Simulation summary

Calculations on the (100) surface of HgCd3Te4 in P-43m with band alignment in G0W0 (on r²SCAN's bands) yield an ionisation energy by G0W0 of 5.95 eV and an electron affinity by G0W0 at the most stable face of 4.73 eV.
Calculations on the (100) surface of barium thiocyanate in C2/c with G0W0@r²SCAN, with the vacuum from r²SCAN yield an ionisation energy by G0W0 of 8.38 eV and an electron affinity by G0W0 of 1.69 eV.
With band alignment in G0W0 (on r²SCAN's bands), we obtain for the (100) surface of strontium magnesium tungstate in I4/m (remark: about 0.6 eV less on a face of like energy) an ionisation energy by G0W0 of 7.72 eV and an electron affinity by G0W0 at the most stable face of 2.64 eV.
With band alignment in G0W0 (on r²SCAN's bands), we obtain for the (11-20) surface of Mg3MoO6 in R3 an ionisation energy by G0W0 of 8.82 eV and an electron affinity by G0W0 at the most stable face of 4.42 eV.
Calculations on the (10-1) surface of KAgBi2O4 in C2 with band alignment in G0W0 (on r²SCAN's bands) (remark: a learned potential puts a cut that couldn't be used 0.06 J/m² lower) yield an ionisation energy by G0W0 of 6.29 eV and an electron affinity by G0W0 at the most stable face of 3.89 eV.
With band alignment in G0W0 (on r²SCAN's bands), we obtain for the (101) surface of Pb3TiO5 in P21 an ionisation energy by G0W0 of 6.36 eV and an electron affinity by G0W0 at the most stable face of 2.41 eV.
Calculations on the (110) surface of BaTe3 in P-421m with band alignment in G0W0 (on r²SCAN's bands) yield an ionisation energy by G0W0 of 4.09 eV and an electron affinity by G0W0 of 2.44 eV.
With band alignment in G0W0 (on r²SCAN's bands), we obtain for the (11-1) surface of Ba2GeP2 in P21/c (remark: about 0.4 eV more on a face of like energy) an ionisation energy by G0W0 of 3.49 eV and an electron affinity by G0W0 at the most stable face of 2.41 eV.
With band alignment in G0W0 (on r²SCAN's bands), we obtain for the (010) surface of bismuth tungstate in Aea2 (against: GaAs) an ionisation energy by G0W0 of 8.37 eV, an electron affinity by G0W0 of 4.94 eV, a barrier for electrons from GaAs by G0W0 of -0.78 eV, a barrier for holes from GaAs by G0W0 of 2.64 eV and a limiting barrier from GaAs by G0W0 of -0.78 eV.
Calculations on the (110) surface of Pb2MgTeO6 in Fm-3m with band alignment in G0W0 (on r²SCAN's bands) (remark: about 1.2 eV less on a face of like energy; the crystal distorts in a learned potential) yield an ionisation energy by G0W0 of 7.53 eV and an electron affinity by G0W0 at the most stable face of 2.83 eV.
With band alignment in G0W0 (on r²SCAN's bands), we obtain for the (110) surface of HgCdSe2 in I-42d an ionisation energy by G0W0 of 6.35 eV and an electron affinity by G0W0 of 5.79 eV.
With band alignment in G0W0 (on r²SCAN's bands), we obtain for the (10-14) surface of dolomite-type MgCd(CO3)2 in R-3 an ionisation energy by G0W0 of 9.05 eV and an electron affinity by G0W0 at the most stable face of 2.02 eV.
Calculations on the (100) surface of Ca2GeO4 in Pnma with band alignment in G0W0 (on r²SCAN's bands) yield an ionisation energy by G0W0 of 6.52 eV and an electron affinity by G0W0 at the most stable face of -0.02 eV.
Calculations on the (010) surface of sodium tetratellurite in P-1 with band alignment in G0W0 (on r²SCAN's bands) yield an ionisation energy by G0W0 of 7.34 eV and an electron affinity by G0W0 at the most stable face of 2.53 eV.
With band alignment in G0W0 (on r²SCAN's bands), we obtain for the (110) surface of BiO2 in C2/c (atoms: as cut, against: InP) an ionisation energy by G0W0 of 6.49 eV, an electron affinity by G0W0 of 4.34 eV, a barrier for electrons from InP by G0W0 of 0.20 eV, a barrier for holes from InP by G0W0 of 0.50 eV and a limiting barrier from InP by G0W0 of 0.20 eV.
Calculations on the (01-1) surface of K4Bi2O5 in P-1 with band alignment in G0W0 (on r²SCAN's bands) yield an ionisation energy by G0W0 of 5.03 eV, an electron affinity by G0W0 of 0.48 eV, a margin for making hydrogen at pH 7 by G0W0 of 3.55 eV, a margin for making oxygen at pH 7 by G0W0 of -0.22 eV and a limiting margin for splitting neutral water by G0W0 at the most stable face of -0.22 eV.